Simulation summary

With r2SCAN+rVV10, we obtain for the reaction Cu(dmap)2 → Cu(dmap)* + dmap* (Cu(dmap)2 = bis(1-dimethylamino-2-propoxo)copper) on bare TiN(100) (1.78 nm² cell) (remark: this method missed its lab check on barriers; a higher saddle may lie on the way; a lower path may exist; a structure isn't fully relaxed; the adsorbed molecule has a nearly broken bond) an energy barrier with respect to the adsorbed state of 0.78 eV.
Calculations on tetrakis(dimethylamido)hafnium adsorbed on a full inhibitor layer of (3-aminopropyl)triethoxysilane (bound by APTES + H* → SiC7H18NO2* + C2H6O; 1.7 per nm²), less one molecule per cell, on amorphous HfO<sub>2</sub> with 6.7 OH per 100 Å² of surface (1.19 nm² cell) with rev-vdW-DF2//r2SCAN+rVV10 (remark: not checked against measurements; one patch of a glass that a learned potential made; the reference layer relaxed to a lower form) yield an adsorption energy of the intact molecule, negative when bound of -1.20 eV.
With transition-state theory on optB88-vdW//r2SCAN+rVV10, we obtain for the reaction AlHMe2 → AlHMe* + Me* (AlHMe2 = hydridodimethylaluminium) at a full inhibitor layer of aniline (bound by aniline → C6H6N* + ½ H2; 5.4 per nm²) on bare Cu(111) (1.48 nm² cell, gas at 10 Pa) (remark: not checked against measurements; an inhibitor lifts off the surface, over an unknown barrier; from a constrained structure, not a true saddle; includes a rearrangement of the surface; other bonds change too; the inhibitors move aside, over an unknown barrier; the top may be a constrained point on the way into the layer; with estimated vibrations) a log10 of the rate constant from the adsorbed state in s⁻¹ at 250 °C of 4.8.
With rev-vdW-DF2//r2SCAN+rVV10, we obtain for the reaction Ru(acac)2(CO)2 → Ru(acac)(CO)2* + acac* (Ru(acac)2(CO)2 = bis(acetylacetonato)dicarbonylruthenium) at a full inhibitor layer of butanethiol (bound by BuSH → C4H9S* + ½ H2; 5.7 per nm²), less one molecule per cell, on bare Ru(0001) (1.57 nm² cell) (remark: not checked against measurements; from a constrained structure, not a true saddle) a ΔE<sub>TS</sub> (vs. separated reactants) of 4.01 eV, an energy barrier with respect to the adsorbed state of 4.68 eV and a shift of the transition-state energy by the inhibitor, inhibited less uninhibited surface, each at its best site of 6.73 eV.
Calculations on the reaction [C6H6N]* + Hf(NMe2)4 → NMe2* + [C6H6N]Hf(NMe2)3 (Hf(NMe2)4 = tetrakis(dimethylamido)hafnium) at a full inhibitor layer of aniline (bound by aniline → C6H6N* + ½ H2; 3.5 per nm²), less one molecule per cell, on tungsten (110) surface with an ordered (2×1) oxygen adlayer in three-fold hollows at half-monolayer coverage (1.70 nm² cell, gas at 10 Pa) with transition-state theory on rev-vdW-DF2//r2SCAN+rVV10 (remark: not checked against measurements; from a constrained structure, not a true saddle; the separated products may be too high; with estimated vibrations) yield a log10 of the site-normalized net reaction rate in s⁻¹ at 150 °C, with competing channels neglected of -24.3, a log10 of the site-normalized net reaction rate in s⁻¹ at 250 °C, with competing channels neglected of -21.0 and a log10 of the site-normalized net reaction rate in s⁻¹ at 350 °C, with competing channels neglected of -18.8.
With HSE06-D3(BJ)//r2SCAN+rVV10, we obtain for the reaction [C6H5O]* + Hf(NMe2)4 → NMe2* + [C6H5O]Hf(NMe2)3 (Hf(NMe2)4 = tetrakis(dimethylamido)hafnium) at a full inhibitor layer of phenol (bound by phenol → C6H5O* + H*; 1.7 per nm²) on amorphous Si<sub>3</sub>N<sub>4</sub> with 4.3 NH<sub>2</sub> and 4.3 NH per 100 Å² of surface (1.16 nm² cell) (remark: not checked against measurements; from a constrained structure, not a true saddle; its edge-sharing tetrahedra may be unusually reactive; one patch of a glass that a learned potential made; the slab has a lower form) a ΔE<sub>TS</sub> (vs. separated reactants) of 0.81 eV and an energy barrier with respect to the adsorbed state of 2.05 eV.
With transition-state theory on optB88-vdW//r2SCAN+rVV10, we obtain for the reaction [C6H5N]H* + Si(NCO)4 → [C6H5N]Si(NCO)3* + HNCO at a full inhibitor layer of aniline (bound by aniline → C6H6N* + ½ H2; 2.6 per nm²) on bare Mo(110) (1.54 nm² cell, gas at 10 Pa) (remark: not checked against measurements; a higher saddle may lie on the way; no saddle was found; the products lie above the transition state; with estimated vibrations) a log10 of the reaction probability at 250 °C of -11.0.
With transition-state theory on rev-vdW-DF2//r2SCAN+rVV10, we obtain for the reaction O-H* + HfCl4 → O-HfCl3* + HCl at a full inhibitor layer of 3-hexyne (bound by hexyne + H* → C6H11*; 2.7 per nm²), less one molecule per cell, on OH-terminated a-WO<sub>3</sub> (4.1 OH/nm²) as a model for tungsten native oxide (1.46 nm² cell, gas at 10 Pa) (remark: not checked against measurements; one patch of a glass that a learned potential made; with estimated vibrations) an Arrhenius activation energy for reaction from the adsorbed state (250 °C) of 0.61 eV, a log10 of the rate constant from the adsorbed state in s⁻¹ at 250 °C of 7.2 and a log10 of the reaction probability at 250 °C of -3.1.
With ωB97M-V//r2SCAN+rVV10, we obtain for the reaction Si-H* + Ru(PhEt)(Et-chd) → Si-Ru(PhEt)(Et-chd·H)* (Ru(PhEt)(Et-chd) = (1-ethyl-1,4-cyclohexadiene)(ethylbenzene)ruthenium) on α-cristobalite SiO<sub>2</sub>(101) (Si-H coverage 4.9 nm⁻²) (1.63 nm² cell) (remark: not checked against measurements) a reaction energy from the separated reactants to the adsorbed products, with the surface annealed of -0.64 eV.
Calculations on the reaction Ru(tmm)(CO)3 → C7H5O3Ru* + H* (by C-H scission; Ru(tmm)(CO)3 = tricarbonyl(trimethylenemethane)ruthenium) at a full inhibitor layer of butanal (bound by butanal → C4H7O* + ½ H2; 5.4 per nm²) on clean Pt(111) surface (1.67 nm² cell, gas at 10 Pa) with transition-state theory on optB88-vdW//r2SCAN+rVV10 (remark: not checked against measurements; a higher saddle may lie on the way; an unconfirmed saddle; assumes that the H is carried off; the inhibitors move aside, over an unknown barrier; the reference layer relaxed to a lower form; with estimated vibrations) yield a log10 of the site-normalized net reaction rate in s⁻¹ at 150 °C, with competing channels neglected of -37.1, a log10 of the site-normalized net reaction rate in s⁻¹ at 250 °C, with competing channels neglected of -30.4 and a log10 of the site-normalized net reaction rate in s⁻¹ at 350 °C, with competing channels neglected of -25.8.
Calculations on the reaction C11H19O2* + H2 → Hthd + H* at a full inhibitor layer of 2,2,6,6-tetramethyl-3,5-heptanedione (enol) (bound by Hthd + OH* → C11H19O2* + H2O; 1.8 per nm²) on amorphous Al2O3 with 7.2 OH per nm² (1.11 nm² cell, gas at 10 Pa) with transition-state theory on ωB97M-V//r2SCAN+rVV10 (remark: r2SCAN+rVV10 missed its lab check on layers' densities and losses; a higher saddle may lie on the way; crowded by its periodic images; one patch of a glass that a learned potential made; the slab has a lower form) yield an Arrhenius activation energy for reaction from the adsorbed state (250 °C) of 2.09 eV, a log10 of the rate constant from the adsorbed state in s⁻¹ at 250 °C of -9.2, a log10 of the rate constant of the reverse reaction in s⁻¹ at 250 °C of 12.5 and a log10 of the reaction probability at 250 °C of -23.0.